[Boltzmann equation in r²SCAN+rVV10] Ba4GeSb4 in P-43n, temperature: 300: directionally averaged lattice thermal conductivity κ_L at 300 K from the r2SCAN phonon BTE = 1.29 W m⁻¹ K⁻¹, lowest directional κ_L at 300 K (r2SCAN, phonon BTE) = 1.29 W m⁻¹ K⁻¹, κ_L anisotropy (max/min) at 300 K from the r²SCAN phonon BTE = 1.00, r2SCAN+vdW average phonon linewidth-to-frequency ratio at 300 K = 1.7 %